At the r2SCAN level, cubic copper fluoride (CuF3) (Fd-3m, #227) shows an energy of formation of -1.64 eV per atom.
At the r2SCAN level, orthorhombic Ni-Cu-Be compound Ni6CuBe2 (Immm, #71) shows an energy of formation of -0.08 eV per atom.